Computed values

C on Al's site next to Mg on Al's site in alpha-Al2O3 (space group R-3c) (charge 0, C1 symmetry) was studied in RPBE at r2SCAN's lattice, where its average distance between the defect C atom and 3 neighboring O atoms equals 1.303 angstrom.